First-principles data

Formula & System & Functional & Remark & Result \\
\hline
GaN(10-10) surface with one terminal Ga-F bond per top-layer Ga and one terminal N-H bond per top-layer N & etch step *Ga + *NH + HF(g) + HF(g) → *Ga-F + *NH-H + HF(g) (HF splitting its H-F bond over Ga and NH, with a second HF as the proton's relay), computational cell spanning 0.99 nm² in the surface plane & HSE06-D3(BJ)//r2SCAN+rVV10 & the product has a lower form & calculated thin-slab band gap including surface states after the reaction step and removal of any gaseous product 3.79 eV; E_HOMO − E_vac of the slab (after the step, any gaseous product desorbed) -8.88 eV; E_LUMO − E_vac of the slab (after the step, any gaseous product desorbed) -5.09 eV \\
(101) surface of α-cristobalite SiO2 with 4.9 Q³ silanols per nm² & reaction O-SiMe2Cl* + H2O → O-SiMe2(OH)* + HCl (co-reactant's ligand exchange; following O-H* + SiMe2Cl2 → O-SiMe2Cl* + HCl; the grafted Si is bonded to one O of the surface), calculated in a cell of 1.63 square nanometers & HSE06-D3(BJ)//r2SCAN+rVV10 & - & calculated thin-slab Eg including surface states prior to reaction 7.33 eV; highest occupied level of the slab relative to the vacuum level before the reaction -8.48 eV; pre-reaction slab LUMO (vs. vacuum) -1.14 eV; calculated band gap Eg of the thin slab with surface states at the transition-state geometry 6.07 eV; calculated thin-slab band gap including surface states after the reaction and removal of any gaseous product 7.13 eV; energy of the slab's highest occupied state with respect to vacuum after reaction and desorption of any gaseous byproduct -8.37 eV \\
pristine (10-10) facet of β-phase Si3N4 & etch step CCl4(g) → CCl3 (near the surface, with no covalent bond to it) + Cl (on 1 Si), with the surface's N-Si and N-Si parted (CCl4 breaking its C-Cl bond), computational cell spanning 1.32 nm² in the surface plane & HSE06-D3(BJ)//r2SCAN+rVV10 & - & calculated Eg of the thin slab before reaction, surface states included 2.74 eV; highest occupied level of the slab relative to the vacuum level before reaction -5.70 eV; E_LUMO (slab, before reaction, vs. vacuum) -2.96 eV \\
Si(001) 2x1 (rest of the surface covered with H) & reaction GeCl3* + H* → GeCl2* + HCl(g) (elimination from an adsorbed fragment; the group's Cl leaves with the other site's H) at the two atoms of one dimer (Si-GeCl3 and Si-H), calculated in a cell of 2.36 square nanometers & r2SCAN+rVV10 & its k-points omit Γ, so the gap may be too wide; the saddle may be that of another motion & calculated band gap Eg of the thin slab with surface states at the transition-state geometry 0.68 eV \\
Ge(110):H (1 H per top Ge) & etch step (*Ge)(*GeH)2Ge(OH) + H2O(g) → (*Ge)(*GeH)Ge(OH)2 + *GeH2 (H2O breaking the Ge-Ge chain bond), computational cell spanning 1.36 nm² in the surface plane & HSE06-D3(BJ)//r2SCAN+rVV10 & its k-points omit Γ, so the gap may be too wide & calculated Eg of the thin slab before reaction, surface states included 2.47 eV; highest occupied level of the slab relative to the vacuum level before reaction -5.30 eV; E_LUMO (slab, before reaction, vs. vacuum) -2.84 eV; calculated energy gap Eg of the thin slab with its surface states at the transition state 2.38 eV; calculated HOMO–LUMO gap of the thin slab with the reaction products adsorbed, including surface states 2.40 eV \\
Si0.5Ge0.5(100)-2×1 with one H saturating the dangling bond of each dimer atom & etch step (*Ge)(*Si)(*SiH)GeF + HF(g) + H2O(g) → (*Ge)(*Si)GeF2 + *SiH2 + H2O(g) (HF breaking the Ge-Si dimer bond, with H2O as the proton's relay), reacting Ge (pre-reaction bonds Ge–F 1.77, Ge–Si 2.40/2.46, Ge–Ge 2.44 Å), 2.46 Å bond broken, 1.22 nm² slab cell & HSE06-D3(BJ)//r2SCAN+rVV10 & its k-points omit Γ, so the gap may be too wide; one random arrangement of the alloy & calculated Eg of the thin slab before reaction, surface states included 2.03 eV; highest occupied level of the slab relative to the vacuum level before reaction -5.60 eV; E_LUMO (slab, before reaction, vs. vacuum) -3.56 eV; calculated energy gap Eg of the thin slab with its surface states at the transition state 2.05 eV; calculated thin-slab band gap including surface states after the reaction step and removal of any gaseous product 2.13 eV; E_HOMO − E_vac of the slab (after the step, any gaseous product desorbed) -5.65 eV \\
(110) face of GaP, otherwise bare & reaction AsH2* → AsH* + H* (decomposition of an adsorbed fragment; the group's H moves to a surface P atom that is three or more bonds from its site, and its As atom bonds to a surface P atom that is three or more bonds from its site) at two bonded surface atoms (Ga-AsH2 and P-H), calculated in a cell of 1.25 square nanometers & r2SCAN+rVV10 & its k-points omit Γ, so the gap may be too wide & calculated thin-slab Eg including surface states prior to reaction 1.90 eV; calculated HOMO–LUMO gap of the thin slab with adsorbed reaction products (including surface states) 0.44 eV \\
adsorbate-free InP(001)-2×4 with mixed dimers & reaction GeH4(g) → GeH3* + H* (dissociative adsorption; GeH3 goes to the In atom and H to the P atom) at the two atoms of one dimer (bare In and bare P), calculated in a cell of 2.77 square nanometers & r2SCAN+rVV10 & its k-points omit Γ, so the gap may be too wide & calculated thin-slab Eg including surface states prior to reaction 1.37 eV; calculated band gap Eg of the thin slab with surface states at the transition-state geometry 1.38 eV; calculated HOMO–LUMO gap of the thin slab with adsorbed reaction products (including surface states) 1.34 eV \\
hydroxylated Al2O3(0001) of the α phase, with 15.3 bridging OH groups per nm² & reaction O-H* + BEt3 → O-BEt2* + C2H6 (first ligand exchange), calculated in a cell of 1.37 square nanometers & HSE06-D3(BJ)//r2SCAN+rVV10 & - & calculated thin-slab Eg including surface states prior to reaction 5.65 eV; highest occupied level of the slab relative to the vacuum level before the reaction -6.32 eV; pre-reaction slab LUMO (vs. vacuum) -0.67 eV \\
AlN(11-20) (clean surface) & reaction GeH4(g) → GeH3* + H* (dissociative adsorption; GeH3 goes to the N atom and H to the Al atom) at two bonded surface atoms (bare Al and bare N), calculated in a cell of 1.07 square nanometers & HSE06-D3(BJ)//r2SCAN+rVV10 & its k-points omit Γ, so the gap may be too wide & calculated thin-slab Eg including surface states prior to reaction 4.75 eV; highest occupied level of the slab relative to the vacuum level before the reaction -6.55 eV; pre-reaction slab LUMO (vs. vacuum) -1.80 eV; calculated band gap Eg of the thin slab with surface states at the transition-state geometry 4.22 eV; calculated HOMO–LUMO gap of the thin slab with adsorbed reaction products (including surface states) 4.00 eV \\
hydroxylated w-ZnO(0001) with 5.6 bridging OH nm⁻² & reaction O-ZnCl* + H2O → O-Zn(OH)* + HCl (co-reactant's ligand exchange; following O-H* + ZnCl2 → O-ZnCl* + HCl; the grafted Zn is bonded to one O and one OH of the surface), calculated in a cell of 1.08 square nanometers & r2SCAN+rVV10 & other bonds change too; the polar slab has an unscreened field; the reference surface relaxed to a lower form; the surface rearranged as it relaxed & calculated thin-slab band gap including surface states after the reaction and removal of any gaseous product 1.54 eV \\
amorphous InGaZnO4 with 6.9 OH per nm² & reaction O-InEt2* + H2O → O-InEt(OH)* + C2H6 (co-reactant's ligand exchange; following O-H* + InEt3 → O-InEt2* + C2H6; the grafted In is bonded to two O of the surface), 1.16 nm² cell & HSE06-D3(BJ)//r2SCAN+rVV10 & one patch of a glass that a learned potential made & calculated thin-slab Eg including surface states prior to reaction 2.79 eV; highest occupied level of the slab relative to the vacuum level before the reaction -6.29 eV; pre-reaction slab LUMO (vs. vacuum) -3.50 eV \\
hydroxylated bixbyite Y2O3(111), with 3.1 bridging OH per nm² & reaction OH* + MeOH → OMe* + H2O (surface group's replacement), 1.94 nm² cell & HSE06-D3(BJ)//r2SCAN+rVV10 & the product isn't quite the equation's & calculated thin-slab band gap including surface states after the reaction and removal of any gaseous product 4.67 eV; energy of the slab's highest occupied state with respect to vacuum after reaction and desorption of any gaseous byproduct -5.91 eV; vacuum-referenced LUMO level of the slab after the step and desorption of any gaseous product -1.24 eV \\